Simulation summary

We ran LAK ΔSCF on r2SCAN geometries on an O atom (neighbours Ga at 1.81 Å (which has 4 O), Ga at 1.92 Å (5 O), Ga at 2.09 Å (4 O); 2.53 Å from the defect) at an O vacancy with one H 3.0 Å away (charge -1; as H on metal; the missing O was bonded to 3 Ga; the metals nearest to the vacant site are Ga at 1.0 Å, Ga at 1.8 Å, Ga at 2.5 Å, Ga at 3.0 Å and Ga at 3.2 Å) in amorphous Ga2O3 (remark: not checked against measurements; a learned potential made the glass; metals trap two of the electrons; includes a lasting rearrangement of the glass; without the cell's charged background, about 0.2 eV higher per unit of positive charge) and found that its XPS chemical shift ΔE_b of the O 1s level relative to its mean in the defect-free film is -1.17 eV.
We ran r2SCAN ΔSCF on r2SCAN+rVV10 geometries on a surface O atom (bonded to 2 H and 2 La; donating 2 H bonds to O; 0.2 Å above the adsorbate-free surface's top heavy atom) beside reacted SiH2I2 (split into H2ISi (on O) and I (on La)) on hydroxylated (0001) slab of hexagonal La2O3 (OH coverage: 10.0 nm⁻²) (areal coverage of 0.83 per square nanometer) (remark: its lab check passed, but had no case like this; one of several forms of this termination; the surface is metastable, as it has a lower form; the substrate's O line converged slowly; other products may be lower; a little less sure, as it converged slowly) and found that its O 1s relative binding energy (substrate line set to zero) is 4.07 eV and its relaxation contribution to the O 1s chemical shift with respect to the substrate peak is 1.91 eV.
When an O atom (neighbours Ga at 1.84 Å (which has 4 O), Ga at 1.89 Å (4 O), Zn at 2.01 Å (5 O); 2.53 Å from the defect) at an O vacancy with one H 3.9 Å away (charge -1; as H on metal; the missing O was bonded to 2 In and 1 Ga; the metals nearest to the vacant site are In at 1.6 Å, In at 2.0 Å, In at 2.9 Å, In at 3.5 Å and Ga at 3.5 Å) in underdense amorphous InGaZnO4 of density 5.24 g/cm³ is calculated with HSE06 ΔSCF on r2SCAN geometries (remark: not checked against measurements; a learned potential made the glass; metals trap two of the electrons, and in HSE06 such forms are almost never as stable as charge +1; without the cell's charged background, about 0.2 eV higher per unit of positive charge), the XPS chemical shift ΔE_b of the O 1s level relative to its mean in the defect-free film is 0.18 eV.
We ran r2SCAN ΔSCF on an O atom (bonded to 3 Hf at 2.01 to 2.12 Å; 2.6 Å from the defect's centre; 3.5 Å into the monoclinic HfO2(001) from the electrode's outer plane) at interstitial O (1.9 Å into the monoclinic HfO2(001) from the electrode's outer plane) in a stack of monoclinic HfO2(001) between Ti3AlC(001) electrodes (remark: atoms' shifts narrowly missed their lab check; one small model of the interface; the stack's own moments are left out) and found that its ΔE_B(O 1s) relative to the same atom in the defect-free system is -0.05 eV.
We ran HSE06 ΔSCF on an O atom (bonded to 2 Si at 1.62 to 1.65 Å with an angle of 168°; 4.4 Å from the defect's centre; 0.5 Å into the amorphous Si4O5N2 from the interface) at an O vacancy with added H (charge 0; spin moment 1 μB; 0.3 Å into the amorphous Si4O5N2 from the interface) in a stack of Si4O5N2-on-silicon system with (001) substrate orientation (remark: atoms' shifts narrowly missed their lab check; one small model of the interface; the mean of any spin-split line) and found that its ΔE_B(O 1s) relative to the same atom in the defect-free system is -0.03 eV.
When an O atom (bonded to 2 Ga at 1.82 to 1.97 Å and 1 Al at 1.84 Å; 1.8 Å from the defect's centre; 0.3 Å into the amorphous Al2O3 from the interface) at a Ga dangling bond (backed by two As and one O) (charge +1; 0.9 Å into the GaAs from the interface) in a stack of Al2O3 on the Ga-terminated GaAs(001) surface is calculated with HSE06 ΔSCF (remark: atoms' shifts narrowly missed their lab check; one small model of the interface), the ΔE_B(O 1s) relative to the same atom in the defect-free system is 0.66 eV.
We ran PBEsol ΔSCF on r2SCAN geometries on the W_{i} defect in baddeleyite-type hafnia (charge +4, atom: O with 1 W at 2.17 Å, 3 Hf at 2.19 to 2.25 Å and 3 O at 2.41 to 2.63 Å, 2.2 Å from the defect) (remark: such values missed their lab check; the ground state's spin is unsure) and found that its O 1s BE shift referenced to the same crystallographic site in the pristine host is 1.19 eV and its ΔE_B(O 1s) relative to the perfect-crystal O site average is 1.43 eV.
When an O atom (bonded to C) of gaseous formic acid (HCOOH) (isolated molecule) is calculated with CCSD(T) with a fixed core hole on r2SCAN+rVV10 geometries, the XPS chemical shift of O 1s vs. O bonded to 2 H in H2O(g) is -0.95 eV.
When an O atom (bonded to C, and to Zr of the surface) of intact adsorbed RuCpEt(CO)2 on hydroxylated monoclinic ZrO2 (-111) facet with 4.5 μ-OH groups per nm² (areal coverage of 0.75 per square nanometer) is calculated with r2SCAN ΔSCF on r2SCAN+rVV10 geometries (remark: not checked against measurements), the core-level O 1s binding-energy shift (relative to O bonded to C in gaseous RuCpEt(CO)2) is -0.25 eV, the initial-state part of the O 1s shift (relative to O bonded to C in gaseous RuCpEt(CO)2) is 0.83 eV and the final-state (screening) part of the O 1s shift (relative to O bonded to C in gaseous RuCpEt(CO)2) is -1.08 eV.
When an O atom (bonded to 2 Hf at 2.01 to 2.28 Å and 1 Zr at 2.09 Å; 3.2 Å from the defect's centre; 2.9 Å into the orthorhombic Hf0.5Zr0.5O2 from the interface) at an O vacancy (charge -2; 4.5 Å into the orthorhombic Hf0.5Zr0.5O2 from the interface) in a stack of (100)-oriented orthorhombic Hf0.5Zr0.5O2 on amorphous SiO2 is calculated with PBEsol ΔSCF on HSE06 geometries (remark: atoms' shifts narrowly missed their lab check; one small model of the interface; the alloy is an ordered stand-in), the ΔE_B(O 1s) relative to the same atom in the defect-free system is -0.24 eV, the initial-state O 1s binding energy shift relative to the same atom in the defect-free structure is -0.13 eV and the final-state relaxation contribution to the O 1s BE shift vs. the same atom with no defect is -0.11 eV.
When an O atom (neighbours Ga at 1.86 Å (which has 5 O), Ga at 1.90 Å (5 O), In at 2.27 Å (6 O)) in amorphous In-Ga-Zn oxide (In:Ga:Zn = 3:2:1) (defect-free, quenched sample 8) is calculated with r2SCAN ΔSCF (remark: not checked against measurements; a learned potential made the glass), the XPS chemical shift ΔE_b of the O 1s level relative to its mean in the defect-free film is -0.51 eV.
When an O atom (neighbours Zn at 1.95 Å (which has 4 O), Zn at 1.97 Å (4 O), Zn at 2.00 Å (4 O), Zn at 2.14 Å (4 O)) in amorphous Ga-Zn-O with Ga:Zn = 1:5 (quenched, defect-free, sample ID 5) is calculated with LAK ΔSCF on r2SCAN geometries (remark: not checked against measurements; a learned potential made the glass), the XPS chemical shift ΔE_b of the O 1s level relative to its mean in the defect-free film is -0.20 eV.
When an O atom (bonded to C, and to Al of the surface; O-C 1.17 Å, O-surface Al 2.05 Å; one of 2 alike) of intact adsorbed dicobalt hexacarbonyl tert-butylacetylene on bare (0001) surface of α-Al2O3 (areal coverage of 0.73 per square nanometer) is calculated with r2SCAN ΔSCF on r2SCAN+rVV10 geometries (remark: not checked against measurements; a bond of the surface opens; less sure, as electrons probably drifted into a level that the hole pulls down), the core-level O 1s binding-energy shift (relative to O bonded to C in gaseous CCTBA) is 0.22 eV and the final-state (screening) part of the O 1s shift (relative to O bonded to C in gaseous CCTBA) is -1.01 eV.
When an O atom (bonded to 3 Hf at 2.02 to 2.20 Å; 2.4 Å from the defect's centre; 3.2 Å into the monoclinic HfO2(001) from the electrode's outer plane) at an O vacancy (0.9 Å outside the electrode's outer plane) in a stack of MIM structure with a monoclinic HfO2(001) dielectric and TiN(111) electrodes is calculated with PBEsol ΔSCF on r2SCAN geometries (remark: atoms' shifts narrowly missed their lab check; one small model of the interface), the ΔE_B(O 1s) relative to the same atom in the defect-free system is 0.11 eV, the initial-state O 1s binding energy shift relative to the same atom in the defect-free structure is 0.24 eV and the final-state relaxation contribution to the O 1s BE shift vs. the same atom with no defect is -0.13 eV.
We ran PBEsol ΔSCF on HSE06 geometries on an O atom (bonded to 2 Ga at 1.81 to 1.86 Å and 1 Zn at 1.96 Å; 4.5 Å from the defect's centre; 2.3 Å into the amorphous In3GaZn2O8 from the interface) at an O vacancy with added NH (charge 0; 1.1 Å into the amorphous In3GaZn2O8 from the interface) in a stack of a-Al2O3/a-In3GaZn2O8 stack (remark: atoms' shifts narrowly missed their lab check; one small model of the interface) and found that its O 1s core-level shift with respect to the mean binding energy in the interior of a-In3GaZn2O8 without the defect is 0.35 eV, its initial-state O 1s CLS vs. the mean line of the defect-free a-In3GaZn2O8 interior is -0.08 eV and its final-state contribution to the O 1s core-level shift relative to the mean line inside defect-free amorphous In3GaZn2O8 is 0.43 eV.
We ran HSE06 ΔSCF on r2SCAN geometries on an O atom (of a hydroxyl; neighbours Ga at 1.87 Å (which has 4 O), Zn at 2.04 Å (4 O); H at 0.967 Å; 0.97 Å from the defect) at an O vacancy holding two H (charge +2; as one H on metal and a hydroxyl; the missing O was bonded to 2 Ga and 1 Zn; nearest metals Zn at 1.7 Å, Ga at 1.8 Å, Ga at 3.0 Å, Ga at 3.1 Å and Ga at 3.6 Å) in amorphous Ga-Zn oxide (Ga:Zn = 1:1) (remark: a learned potential made the glass; includes a lasting rearrangement of the glass; without the cell's charged background, about 0.2 eV higher per unit of positive charge) and found that its XPS chemical shift ΔE_b of the O 1s level relative to its mean in the defect-free film is 1.61 eV.